WIr2 (space group Immm, no. 71), (001) surface plane; r2SCAN; workfunction: 4.86 eV
CsBiF6 (space group Fm-3m, no. 225), (100) surface plane; HSE06, as a correction to r2SCAN+rVV10; ionization potential from the HSE06 hybrid functional: 11.12 eV; E_vac − E_CBM (HSE06, most stable face): 5.45 eV
Rb24La7BiSb16O48 (space group P-3m1); r2SCAN; crystallographic density Dx: 4.81 g/cm³; formation energy with respect to competing phases: 0 meV/atom; energy of cohesion: 4.41 eV per atom
AgAsSe2 (space group R-3m); HSE06 with spin-orbit coupling; calculated Eg: 0.36 eV [measured: AgAsSe2 (rocksalt (B1), Fm-3m): band gap = 0.9 eV]
LaTl2Bi2 (space group Cmcm); r2SCAN+rVV10; calculated Eg: 0.00 eV
TiMo4 (space group I4/m, no. 87), face: (3 1 2); r2SCAN (remark: 60% if the elements aren't told apart); Wulff area ratio A_{hkl}/A_total for the dominant form: 39 %
VMn2B4 (space group Immm, no. 71), (110) surface plane; r2SCAN; surface energy per unit area: 2.69 J/m^2
MgHg4Te5 (space group I-4), (120) surface; r2SCAN; r2SCAN E_ads(H2, molecular): -0.08 eV
Ti3Mn2Rh (space group P4/mmm, no. 123); r2SCAN; K0: 162 GPa
Sr2Pt7Al12 (space group P-6), (21-31) surface, slab: large; RPBE; RPBE adsorption energy of C: 2.342 eV
Ge3AsTe4 (space group Imm2, no. 44), neutral germanium vacancy; r2SCAN+rVV10; net moment change per monovacancy (ΔM_vac): 0.00 Bohr magnetons
NaCaFeReO6 (space group P21, no. 4); r2SCAN; net magnetic moment μ: 0.40 μ_B/atom